graphite(0001), one impact of a neutral 48 eV Ar atom, incident along the normal, aimed at a point 0.1 Å from the middle of the widest gap between the top atoms, on a line that passes 1.32 Å from C at the top and 1.36 Å from C at the top, slab at 0 K / r²SCAN molecular dynamics (remark: not checked against measurements; one trajectory, not a mean) / number of the slab's bonds left broken: 0.00
uncovered Pt(111) substrate, one impact of a neutral 4 eV Xe atom, projectile launched 45° from the normal, aimed to miss one top-layer platinum atom by 1.17 Å and another by 1.94 Å, 0 K substrate / r²SCAN molecular dynamics (remark: not checked against measurements; one trajectory, not a mean) / number of the slab's bonds left broken: 0.00
uncovered W(100) substrate, one impact of a neutral 8 eV He atom, incident along the normal, on a line that passes 1.81 Å from W at the top and 1.89 Å from W at the top, slab at 0 K / r²SCAN molecular dynamics (remark: not checked against measurements; one trajectory, not a mean) / number of the slab's bonds left broken: 0.00